Computed values

crystal  symmetry  functional  mean Bader basin volume (U) [Å³]  mean Bader basin volume (Nb) [Å³]  mean Bader basin volume (O) [Å³]
UNb2O7  Cmcm  r2SCAN+U  16.5  9.3  13.6